First-principles data

We ran r2SCAN on Zr5Ce3O16 in C222, orthorhombic and found that its bulk modulus K is 180 GPa. When Ba2Cd2P2O11Se in P21/c, monoclinic is calculated with r2SCAN, the bulk modulus K is 45 GPa. When Ga5Ti2 in P4/mbm, tetragonal is calculated with r2SCAN, the bulk modulus K is 104 GPa. We ran r2SCAN on Ni5Si2 in Cccm and found that its bulk modulus K is 220 GPa. When CuYSrS3 in Pnma, orthorhombic is calculated with r2SCAN, the bulk modulus K is 59 GPa. When Pd4Ge in P-1, triclinic is calculated with r2SCAN, the bulk modulus K is 164 GPa. When Rh48W15Ca in Fmm2, orthorhombic is calculated with PBEsol, the bulk modulus K is 308 GPa. We ran r2SCAN+rVV10 on Bi2PbSe4 in R-3m, rhombohedral and found that its bulk modulus K is 37 GPa. We ran r2SCAN on MoSc7B24O48 in P1, triclinic and found that its bulk modulus K is 44 GPa. We ran r2SCAN+rVV10 on rock-salt sodium fluoride and found that its bulk modulus K is 57 GPa. In the lab, it shows a bulk modulus of 48.3 GPa (rock salt, single crystal, 298 K, adiabatic, from single-crystal elastic constants, ultrasonic pulse). When ZnCa2O3 in Cmc21, orthorhombic is calculated with r2SCAN, the bulk modulus K is 101 GPa. When NbCuO3F in P-1, triclinic is calculated with r2SCAN+rVV10, the bulk modulus K is 118 GPa. We ran r2SCAN on IrCeGe in Pnma, orthorhombic and found that its bulk modulus K is 125 GPa. We ran r2SCAN on Ti8C3N2 in R-3m, rhombohedral and found that its bulk modulus K is 189 GPa. We ran r2SCAN on VZrSi in I4/mmm, tetragonal and found that its bulk modulus K is 143 GPa. When TiCu4Te4 in R3m, rhombohedral is calculated with r2SCAN, the bulk modulus K is 45 GPa. We ran r2SCAN on Sn3Zn2O8 in C2/m, monoclinic and found that its bulk modulus K is 138 GPa. When ZnEu2Sr in Cmcm, orthorhombic is calculated with r2SCAN+rVV10, the bulk modulus K is 20 GPa. We ran r2SCAN on strontium orthoborate in Pnnm, orthorhombic and found that its bulk modulus K is 85 GPa. When LaGe3 in R-3m, rhombohedral is calculated with r2SCAN+rVV10, the bulk modulus K is 73 GPa. When In3Au3Ba in Pmmn, orthorhombic is calculated with r2SCAN+rVV10, the bulk modulus K is 75 GPa. We ran r2SCAN+rVV10 on InAsTe2 in R3m and found that its bulk modulus K is 28 GPa. When Rb2In2B2P4O16(OH)2 in P-1 is calculated with r2SCAN, the bulk modulus K is 63 GPa. We ran LDA on zinc-blende AlAs in F-43m and found that its bulk modulus K is 76 GPa. Experimentally, it has a bulk modulus of 77.9 GPa (zincblende). When AgTa16C8As7 in P-6m2, hexagonal is calculated with r2SCAN, the bulk modulus K is 229 GPa. When Ca2K3F7 in I4/mmm, tetragonal is calculated with r2SCAN+rVV10, the bulk modulus K is 47 GPa. We ran r2SCAN on calcium tantalum oxynitride in Pmc21, orthorhombic and found that its bulk modulus K is 169 GPa. When Cu2AgSbTe4 in I-42m, tetragonal is calculated with r2SCAN+rVV10, the bulk modulus K is 53 GPa. We ran r2SCAN+rVV10 on Ag2LaTl2Te4 in C2/m, monoclinic and found that its bulk modulus K is 31 GPa. We ran r2SCAN on Sn2FeLa6 in P-62m, hexagonal and found that its bulk modulus K is 45 GPa. When La2SbO in P4/nmm, tetragonal is calculated with r2SCAN, the bulk modulus K is 75 GPa. We ran r2SCAN on Cd2HgSe3 in Cc, monoclinic and found that its bulk modulus K is 51 GPa.